Calculated properties

Crystal  Space group  System  Theory  Remark  Result
glassy InGaZnO4  -  O atom (bonded to 2 In and 1 Zn; 3.11 Å from the defect) at interstitial H (charge +1; as a hydroxyl; nearest metals Zn at 2.4 Å, Zn at 2.5 Å, Zn at 2.5 Å, In at 2.7 Å and Ga at 2.9 Å)  HSE06 on r²SCAN geometries  such values missed their lab check; a learned potential made the glass  NQCC C_Q for ¹⁷O 5.27 MHz
short-circuited VN(111)/HfO2(111)/VN(111) capacitor with a ferroelectric Pca2_1 film and N-terminated electrodes  -  6 cation planes thick, rock-salt VN strained to fit the film, abrupt single-domain model, polarization counted from cubic fluorite, planes counted from the interface that the polarization points away from  r²SCAN+rVV10  not checked against measurements; the electrode is strained by up to 7.3%; an electrode reconstructed  Fermi-level density of states of cation layer 1 0.014 per eV per cation; Fermi-level density of states of cation layer 2 0.0011 per eV per cation; Fermi-level density of states of cation layer 3 5.1e-05 per eV per cation; Fermi-level density of states of cation layer 4 2.6e-05 per eV per cation; Fermi-level density of states of cation layer 5 0.00069 per eV per cation; Fermi-level density of states of cation layer 6 0.013 per eV per cation
an adlayer of NO on Mo(321)  -  1.11 nm² cell  r²SCAN+rVV10//rev-vdW-DF2  lies above a mixture of thinner and denser layers in rev-vdW-DF2  E_ads per adsorbate at 6.3 nm⁻² (average, negative = bound) -3.70 eV; E_ads per adsorbate at 12.6 nm⁻² (average, negative = bound) -3.20 eV
CH4 adsorption on Si(100)-2×1 with a single H on each atom of every dimer  -  coverage 0.85 per nm², intact  HSE06-D3//r²SCAN+rVV10  not checked against measurements  adsorption energy, defined as E(adsorbate/surface) − E(surface) − E(free adsorbate) -0.16 eV
In-Ga-Zn oxide (amorphous, 2:1:1 metal atomic ratio)  -  O atom (bonded to 1 In and 2 Ga at 1.83 to 2.07 Å), defect-free, quenched sample 6  LAK on r²SCAN geometries  such values missed their lab check; a learned potential made the glass  NQCC C_Q for ¹⁷O 4.97 MHz
reaction Ru(CH3)Cp(CO)* → Ru(CH3)(CO)* + (Cp)* on Ru(0001)  -  -  rev-vdW-DF2  this method missed its lab check; DFT didn't follow the whole path  barrier height from the adsorbed reactant to the transition state 0.60 eV
Hf2Ni2Sn  P42/mnm  r2SCAN structure  LAK  -  (ρ₀λ)_a, constant mean free path 35.3 ×10⁻¹⁶ Ω m²; ρ₀λ product along c (constant mean free path approximation) 22.8 ×10⁻¹⁶ Ω m²; ratio λ/⟨σ⟩ of mean free path to direction-averaged conductivity (constant λ) 29.8 ×10⁻¹⁶ Ω m²
unsupported (101) nanosheet comprising 12 cationic layers of orthorhombic Pca21-ZrO2  -  polar axis c, with 1 × (OH⁻ added on the positive face and H⁺ added on the negative face) per 37 Å² cell  r²SCAN+rVV10  not checked against measurements  mean bond length of oxygen with 2 cation neighbours on the negatively polarised face 1.98 Å; mean atoms-in-molecules (AIM) charge per O atom bonded to 2 cations at the negative (P−) polar face -1.25 e; mean bond length of oxygen with 3 cation neighbours on the negatively polarised face 2.16 Å; mean atoms-in-molecules (AIM) charge per O atom bonded to 3 cations at the negative (P−) polar face -1.32 e; avg. OH–cation bond length (CN 2, negative polar face) 2.24 Å; mean Bader charge on OH bonded to 2 cations at the negative polar face -0.72 e
surface reaction SiBr(CH3)3_ads → Si(CH3)3_ads + Br_ads on single-crystal W(110)  -  -  optB88-vdW//rev-vdW-DF2  not checked against measurements  reaction energy at infinite separation of the adsorbed species -1.45 eV
wurtzite BeO  P63mc  Zn on the Be site, in the growth that favours it most, with chemical potentials relative to the elements of 0 eV for Zn and -2.67 eV for Be  r²SCAN with HSE06 band edges + a polaron self-interaction correction  not converged with the cell's size; not checked against measurements  energy of formation for net charge +1 with the electron chemical potential at the VBM 0.20 eV
Zr3Cu2Zn  Fd-3m  r2SCAN structure  LAK + Boltzmann transport with a constant mean free path  the same calculation in r2SCAN missed its lab check  normal Hall coefficient at 295 K (low field, negative for n-type conduction) -1.19 ×10⁻¹⁰ m³/C
ordered Hf0.5Zr0.5O2  Cmmm  B on the O site, on the 4j site with 2 Hf + 1 Zr neighbours at a mean 2.10 Å  r²SCAN with HSE06 band edges  an unsure finite-size correction; the host's gap may be too narrow  transition level ε(+5/+3) measured from the VBM 3.01 eV; transition level ε(+5/+3) measured down from the CBM 2.28 eV
In-Ga-Zn oxide (amorphous, 10:1:1 metal atomic ratio)  -  In atom (neighbours O at 2.13, 2.14, 2.16, 2.23 and 2.23 Å; nearest metal Zn at 3.09 Å; 2.7 Å from the defect) at an O vacancy (charge +1; the missing O was bonded to 4 In; nearest metals In at 2.2 Å, In at 2.3 Å, In at 2.4 Å and In at 2.7 Å)  LAK on r²SCAN geometries  a learned potential made the glass; it may ionize in a larger cell; this form is never the stable one in HSE06  s-projected atomic spin population (PAW sphere) 0.008 electrons; p-electron spin moment of the atom within its PAW sphere 0.000 electrons; d-orbital spin population in the atom's PAW sphere 0.000 electrons
gas-phase ion-pair formation e⁻ + RhCp(PMe3) → RhCp⁻ + PMe3⁺ + e⁻  -  -  PBE0-D3(BJ)//ωB97X-D3(BJ)  not checked against measurements; a ground state's spin is unsure  thermochemical onset at 0 K 8.97 eV
bare (111) face of copper  -  reaction [C3H7Cl2Si]* + HfCp(NMe2)3 → NMe2* + [C3H7Cl2Si]Hf(C5H5)(NMe2)2* (HfCp(NMe2)3 = (cyclopentadienyl)tris(dimethylamido)hafnium) at a full inhibitor layer of trichloro(propyl)silane (bound by Si(nPr)Cl3 → SiC3H7Cl2* + Cl*; 2.0 per nm²), 1.48 nm² cell  optB88-vdW//r²SCAN+rVV10  not checked against measurements; a product has no bond to the surface, and might desorb; other bonds change too  reaction energy from the separated reactants to the adsorbed products -0.72 eV
the gas-phase reaction SiCl3(CH2CH2CH3) + Si(OCH3)(OSiH3)3 → Si(OSiH3)3(OSiCl2(CH2CH2CH3)) + CH3Cl  -  second reactant: a molecular model of a methoxy group; surface modeled: silica  ωB97X-D3(BJ)  -  reacting Si-Cl bond length in reactant 1 2.04 Å; BO_Mayer(Si–Cl) of the reacting bond in reactant 1 1.20; Hirshfeld atomic charge on silicon in reactant 1 0.36 e; internuclear distance of the reacting C–O bond in the second reactant 1.42 Å; BO_Mayer(C–O) of the reacting bond in reactant 2 0.87; net atomic charge of C in the second reactant from Hirshfeld analysis -0.02 e
HfSi2  Cmcm  missing Si atom, the 4c Si site whose nearest neighbor is Si at 2.58 Å  r²SCAN + dilute-defect thermodynamics  not checked against measurements  effective E_f of the defect in stoichiometric material at low T 1.31 eV
OCH3-functionalized α-cristobalite SiO2(101) (4.9 groups nm⁻²)  -  reaction OMe* + aniline → NHPh* + MeOH, 1.63 nm² cell, gas at 10 Pa  transition-state theory on rev-vdW-DF2//r²SCAN+rVV10  this method missed its lab check on sticking probabilities  log10 of the net rate per site in s⁻¹ at 150 °C, ignoring competing reactions -18.7; log10 of the net rate per site in s⁻¹ at 250 °C, ignoring competing reactions -15.5; log10 of the net rate per site in s⁻¹ at 350 °C, ignoring competing reactions -13.4; log10 of the net rate per site in s⁻¹ at 450 °C, ignoring competing reactions -11.8
alpha-Ga2O3  R-3c  Ge on the Ga site, charge +1, no free-carrier scattering, averaged over directions  HSE06 (partly with r²SCAN force constants) + T-matrix and Boltzmann transport  the same calculation in r2SCAN missed its lab check on dopants that give free carriers; the defect's scattering is probably a little low  300 K lattice thermal conductivity at a defect density of 1E17 cm-3 14.7 W/mK; phonon heat conductivity for 1 × 10¹⁸ defects per cubic centimetre at 300 K 14.7 W/mK; lattice thermal conductivity (LTC) with 1 × 10^19 defects/cm^3 at T = 300 K 14.7 W/mK; phonon thermal conductivity at 300 K and a defect density of 1 × 10²⁰ cm⁻³ 14.4 W/mK; phononic thermal conductivity at 300 K with 1 × 10²¹ defects per cubic centimetre 12.8 W/mK
Al(CH3CH(CH2)CH3)3 adsorbed on Al/Ir-terminated IrAl(110)  -  -  detailed balance with unit sticking on r²SCAN+rVV10//rev-vdW-DF2  the same calculation in rev-vdW-DF2 missed its lab check on binding energies  log10 k_des (s⁻¹) at 200 °C -3.6; log10 k_des (s⁻¹) at 300 °C 0.5; log10 k_des (s⁻¹) at 400 °C 3.3
gas-phase dissociative electron attachment e⁻ + GeCl2(py) → GeCl(py)⁻ + Cl  -  py: pyridine  ωB97M-V//ωB97X-D3(BJ)  not checked against measurements; spin-contaminated  thermochemical onset at 0 K 3.22 eV
amorphous indium zinc oxide with an atomic In:Zn ratio of 1:1  -  In atom (neighbours O at 2.10, 2.11, 2.13, 2.32 and 2.53 Å; nearest metal Zn at 3.10 Å; 2.11 Å from the defect) at an O vacancy (charge +1; the missing O was bonded to 1 In and 2 Zn; nearest metals Zn at 1.7 Å, Zn at 1.9 Å, In at 2.1 Å, Zn at 3.4 Å and Zn at 3.5 Å)  LAK on r²SCAN geometries  a learned potential made the glass; this form is never the stable one in HSE06  s-projected atomic spin population (PAW sphere) 0.009 electrons; p-electron spin moment of the atom within its PAW sphere 0.021 electrons; d-orbital spin population in the atom's PAW sphere 0.008 electrons
the gas-phase dissociative ionization e⁻ + GeH3(SiMe3) → GeH3⁺ + SiMe3 + 2 e⁻  -  -  B2GP-PLYP-D3(BJ)//ωB97X-D3(BJ)  not checked against measurements  thermochemical onset at 0 K 11.16 eV
reaction cyclo[C(CH2CH3)CH2CH2CHCH]* → EtCpH* + H* on Ni(111)  -  EtCpH: 1-ethylcyclopentadiene  RPBE//rev-vdW-DF2  -  barrier height from the adsorbed reactant to the transition state 0.50 eV
gas-phase reaction Al(Me-amd)(CH3)2 → AlH(CH3)2 + CH3NC(CH3)NCH2  -  Me-amd: N,N'-dimethylacetamidinate  ωB97M(2)//ωB97M-V  the same calculation in ωB97M-V missed its lab check on main-group barriers; the saddle lies below the separated products; a bond opens before this saddle, over an unknown barrier  activation enthalpy at 298 K (one step) 201.9 kJ/mol
reaction MoH2(Cp)* → MoH(Cp)* + H* on Si-terminated tetragonal MoSi2(112)  -  -  harmonic transition-state theory on rev-vdW-DF2  this method missed its lab check on barriers  log10(k_rev/s⁻¹) at 300 °C, per site at unit coverages 4.4
the aqueous conversion of [Sr(NH2OH)(H2O)7]²⁺ (dodecahedral, singlet, ligand bound by 1 amine N, protonated at O on N) to [Sr(NH2OH)(H2O)6]²⁺ (capped octahedral, singlet, ligand bound by 1 amine N, protonated at O on N)  -  balanced by liquid water; ligand, in any protonation state: hydroxylamine  LC-ωPBE-D3(BJ)/SMD//B3LYP-D4 with no outer waters  not checked against measurements  standard ΔG at 25 °C 15.3 kJ/mol
gas-phase reaction CoCp(C2H4)2 → CoCp(C2H4) + C2H4  -  -  PBE0-D3(BJ)  -  initial-state Co-C bond length for the ligand that is lost 2.006 Å; total Wiberg-Mayer bond order to the dissociating ligand 1.01; Bader charge of the leaving ligand in the reactant -0.20 e; electronic dissociation energy to unrelaxed fragments 142 kJ/mol
RuAl  Pm-3m  under a constant hydrostatic pressure of 8 GPa, in tension along [100], other stresses relaxed, stress and strain counted from the hydrostatic state  r2SCAN  -  σ_true (tension, ε = 15%) 28.4 GPa; σ_true (tension, ε = 16.3%) 29.4 GPa; σ_true (tension, ε = 17.5%) 28.6 GPa; σ_true (tension, ε = 18.1%) 27.9 GPa; σ_true (tension, ε = 18.8%) 26.9 GPa; σ_true (tension, ε = 20%) 25.2 GPa
gas-phase dissociation ScCl3(NCMe)⁻ → ScCl2(NCMe) + Cl⁻  -  NCMe: acetonitrile  ωB97M-V//ωB97X-D3(BJ)  not checked against measurements  fragmentation energy at 0 K 2.73 eV
homogeneous gas reaction OsO4 + HCHO → OsO2(HCOO)(OH) (addition route)  -  -  PBE0-D3(BJ)//ωB97X-D3(BJ)  not checked against measurements  enthalpy of reaction at 298 K -154.2 kJ/mol
one copper atom on free-standing monolayer 1H-WSe2 with a vacancy of one tungsten and three of its selenium neighbours (cut from the upper face)  -  -  r²SCAN+rVV10  not checked against measurements; leaving the opening costs more; this method shows no barrier at that structure  Eb(bottom→top) through the sheet, referenced to the landing site -0.01 eV